HSE06 run on wurtzite Al0.75Sc0.25N co-doped with Mg on 4.17% of cation sites and O on 4.17% of anion sites, zero stress, one Al34Sc12Mg2N46O2 special quasirandom structure (SQS), single-domain (remark: the same calculation in r2SCAN+rVV10 missed its lab check) finished: 33 component of the piezoelectric strain tensor d = 17.0 pm/V, 31 component of the piezoelectric strain tensor d = -6.3 pm/V, 15 component of the piezoelectric strain tensor d = -2.7 pm/V, effective d33,f of a film clamped by its substrate, along c = 10.07 pm/V
LDA run on wurtzite AlN alloyed with Be and Sn at 4.17% and 4.17% of the cation sites, respectively, zero stress, one Al44Be2Sn2N48 special quasirandom structure (SQS), single-domain (remark: the same calculation in r2SCAN+rVV10 missed its lab check) finished: 33 component of the piezoelectric strain tensor d = 6.0 pm/V, 31 component of the piezoelectric strain tensor d = -2.5 pm/V, 15 component of the piezoelectric strain tensor d = -3.2 pm/V, effective d33,f of a film clamped by its substrate, along c = 4.50 pm/V
LDA run on nonstoichiometric wurtzite-type ZnO in which 2.08% of the oxygen positions are left empty and uncompensated, no external stress, supercell composition Zn48O47, one polar domain (remark: not checked against measurements; may be wrong, to judge by measurements) finished: 33 component of the piezoelectric strain tensor d = 11.1 pm/V, 31 component of the piezoelectric strain tensor d = -5.6 pm/V, 15 component of the piezoelectric strain tensor d = -13.0 pm/V, effective d33,f of a film clamped by its substrate, along c = 5.42 pm/V
HSE06 run on La,F-codoped polar orthorhombic ZrO2 (Pca2₁) with La on 12.5% of cation sites and F on 6.25% of anion sites, mechanically free, single Zr28La4O60F4 SQS, monodomain, long axis as 1, polarization as 3, sign of P taken from the fluorite reference (remark: not checked against measurements) finished: 33 component of the piezoelectric strain tensor d = -1.3 pm/V, 31 component of the piezoelectric strain tensor d = -7.4 pm/V, 32 component of the piezoelectric strain tensor d = -1.6 pm/V, 15 component of the piezoelectric strain tensor d = -6.1 pm/V, 24 component of the piezoelectric strain tensor d = 6.7 pm/V, effective d33,f of a film clamped by its substrate, along c = -3.69 pm/V
HSE06 run on wurtzite AlN alloyed with Mg and Sn at 8.33% and 8.33% of the cation sites, respectively, zero stress, one Al40Mg4Sn4N48 special quasirandom structure (SQS), single-domain (remark: the same calculation in r2SCAN+rVV10 missed its lab check) finished: 33 component of the piezoelectric strain tensor d = 6.6 pm/V, 31 component of the piezoelectric strain tensor d = -2.7 pm/V, 15 component of the piezoelectric strain tensor d = -3.3 pm/V, effective d33,f of a film clamped by its substrate, along c = 4.89 pm/V
r²SCAN run on wurtzite ZnO alloyed with Li and Ga at 8.33% and 8.33% of the cation sites, respectively, zero stress, one Zn40Li4Ga4O48 special quasirandom structure (SQS), single-domain (remark: the same calculation in r2SCAN+rVV10 missed its lab check) finished: 33 component of the piezoelectric strain tensor d = 12.5 pm/V, 31 component of the piezoelectric strain tensor d = -6.0 pm/V, 15 component of the piezoelectric strain tensor d = -12.3 pm/V, effective d33,f of a film clamped by its substrate, along c = 6.45 pm/V
r²SCAN run on wurtzite AlN alloyed with B and La at 12.5% and 12.5% of the cation sites, respectively, zero stress, one Al36B6La6N48 special quasirandom structure (SQS), single-domain (remark: the same calculation in r2SCAN+rVV10 missed its lab check; uncertain, as one strain is very soft) finished: 33 component of the piezoelectric strain tensor d = 8.0 pm/V, 31 component of the piezoelectric strain tensor d = -3.1 pm/V, 15 component of the piezoelectric strain tensor d = -8.3 pm/V
r2SCAN+rVV10 run on wurtzite Al0.83Sc0.17N with La on 8.33% of the cation sites, stress-free, one quasi-random Al36Sc8La4N48 cell, single domain (remark: this method missed its lab check) finished: 33 component of the piezoelectric strain tensor d = 12.3 pm/V, 31 component of the piezoelectric strain tensor d = -4.8 pm/V, 15 component of the piezoelectric strain tensor d = -5.1 pm/V, effective d33,f of a film clamped by its substrate, along c = 7.99 pm/V
LDA run on polar orthorhombic (Pca21) HfO2 with N on 3.12% of the anion sites and F on 3.12% of the anion sites, zero stress, Hf32O60N2F2 supercell, single domain, axis 1 ∥ long axis, axis 3 ∥ P (fluorite reference) (remark: not checked against measurements) finished: 33 component of the piezoelectric strain tensor d = -1.7 pm/V, 31 component of the piezoelectric strain tensor d = -1.5 pm/V, 32 component of the piezoelectric strain tensor d = -1.8 pm/V, 15 component of the piezoelectric strain tensor d = -1.6 pm/V, 24 component of the piezoelectric strain tensor d = 7.0 pm/V, effective d33,f of a film clamped by its substrate, along c = -2.83 pm/V
PBEsol run on ZnO (wurtzite), Be content 8.33% of cation sites, zero stress, one Zn44Be4O48 special quasirandom structure (SQS), single-domain (remark: the same calculation in r2SCAN+rVV10 missed its lab check) finished: 33 component of the piezoelectric strain tensor d = 10.4 pm/V, 31 component of the piezoelectric strain tensor d = -5.3 pm/V, 15 component of the piezoelectric strain tensor d = -12.0 pm/V, effective d33,f of a film clamped by its substrate, along c = 5.29 pm/V
r2SCAN+rVV10 run on wurtzite GaN doped with Si (6.25% of cation sites), charge-compensated by cation vacancies (2.08% of cation sites), zero stress, one Ga44Si3N48 special quasirandom structure (SQS), single-domain (remark: this method missed its lab check) finished: 33 component of the piezoelectric strain tensor d = 2.7 pm/V, 31 component of the piezoelectric strain tensor d = -1.4 pm/V, 15 component of the piezoelectric strain tensor d = -3.3 pm/V, effective d33,f of a film clamped by its substrate, along c = 2.06 pm/V
PBEsol run on polar orthorhombic (Pca21) HfO2 with Sr on 6.25% of the cation sites and compensating vacancies on 3.12% of the O sites, stress-free, one quasi-random Hf30Sr2O62 cell, single domain, axis 1 the long one and 3 along the polarization as counted from fluorite (remark: not checked against measurements) finished: 33 component of the piezoelectric strain tensor d = -2.1 pm/V, 31 component of the piezoelectric strain tensor d = -1.8 pm/V, 32 component of the piezoelectric strain tensor d = -3.1 pm/V, 15 component of the piezoelectric strain tensor d = -3.6 pm/V, 24 component of the piezoelectric strain tensor d = 5.8 pm/V, effective d33,f of a film clamped by its substrate, along c = -3.75 pm/V